{"compound": "Ca3N", "space_group": "P63/mcm", "method": "r2SCAN", "density of states within about 0.4 eV of the Fermi level [states/eV per atom]": 0.484}
{"compound": "GaAl3P2As2(11-20) surface", "space_group": "P3m1, no. 156", "system": "3.9 Å thick film", "method": "PBEsol", "surface energy [J/m2]": 0.7}
{"compound": "Mg3Ni2In2(11-20) surface", "space_group": "R-3m, no. 166", "system": "11.2 Å thick film", "method": "LDA", "work function [eV]": 4.4}
{"compound": "monoclinic LaTaO4", "space_group": "P21/c", "system": "C substituting for O (site 3 of 4), 3.12% C", "method": "PBEsol", "net spin moment of the cell [μB]": 2, "largest spin moment on one atom [μB]": 0.983}